Simulation summary

Q: What does PBE give for PbCdS$_{2}$O$_{6}$ (space group Pm) (remark: doubtful: it includes the strain energy of another functional's geometry)?
A: The formation energy is -1.1 eV/atom.

Task: estimate the PBE result for MoSiC2 (space group P3m1).
Answer: electronic DOS in a window of about ±0.4 eV centered on the Fermi energy 0.347 states/eV per atom

Q: What does PBE give for the (010) surface of ordered Ga$_{0.25}$Al$_{0.75}$ (space group C2/m) (5.8 Å slab)?
A: The vacuum work function is 4.2 eV.

Q: What does PET-OMAD-S (machine-learned potential) give for ordered Sr$_{0.75}$Ca$_{0.25}$Pb$_{3}$ (space group Im$\bar{3}$m)?
A: The V/N is 30 Å³/atom.

Task: estimate the PBE+D3(BJ) result for AlGa3C2O2 (space group Pm).
Answer: density 4.933 g cm⁻³, nearest-neighbor distance averaged over all atoms 1.927 angstrom, cell length a 5.601 angstrom, b 3.263 angstrom, c-axis lattice parameter 5.736 angstrom and β (conventional cell) 110.3 degrees

Task: estimate the PBEsol result for a Pt$_{\mathrm{Co}}$ center in fluorite-type CoSi$_{2}$ (space group Fm$\bar{3}$m) (substituted fraction x = 1/8).
Answer: electronic DOS in a window of about ±0.4 eV centered on the Fermi energy 0.298 states/eV per atom

Task: estimate the PBE result for the (010) surface of Ir-Co-Al compound Ir$_{5}$CoAl$_{6}$ (space group Cmmm) (19.1 Å slab).
Answer: vacuum work function 5.0 eV

Task: estimate the PBEsol result for P substituting for S (site 1 of 3) in a sheet of Ge2S3Se (16.7% P).
Answer: calculated HOMO-LUMO gap 0.000 eV

Q: What does rVV10 give for the (11$\bar{2}$0) surface of lithium tin nitride (Li$_{2}$SnN$_{2}$) (space group P$\bar{3}$m1) (9.8 Å slab)?
A: The ionisation energy is 4.6 eV.

Task: estimate the PBEsol result for the (10$\bar{1}$0) surface of wurtzite GaN (space group P6$_{3}$mc) (8.3 Å slab).
Answer: surface energy per unit area 1.8 J/m^2

Q: What does LDA give for the (110) surface of ordered Mg$_{0.5}$Zn$_{0.5}$O (space group P4/mmm) (10.6 Å slab)?
A: The electron affinity (EA) is 3.0 eV.

Measurements on SiO2 (P3121) find a band gap of 9.0 eV (quartz, approximate).
Q: What does PBEsol+D3(BJ) give for α-quartz SiO$_{2}$ (space group P3$_{1}$21)?
A: The calculated maximum gap around the Fermi energy is 5.861 eV and the calculated HOMO-LUMO gap is 5.861 eV.